Task: estimate the r²SCAN + SOC result for cubic CrF<sub>6</sub>Fr<sub>3</sub> [Fm-3m].
Answer: spin magnetization 0.16 T

Q: What does r²SCAN+U give for tetragonal CoO<sub>4</sub>Rb<sub>4</sub> [P4<sub>2</sub>/nmc]?
A: The Co quadrupolar coupling constant C<sub>Q</sub> (absolute value) is 1.01 MHz, the max. NQR freq. (Co) is 0.217 MHz, the electric field gradient (EFG) V<sub>zz</sub> at oxygen nuclei is 4.06 ×10²¹ V/m², the asymmetry parameter of the electric field gradient at O is 0.23, the O quadrupolar coupling constant C<sub>Q</sub> (absolute value) is 2.51 MHz and the max. NQR freq. (O) is 0.746 MHz.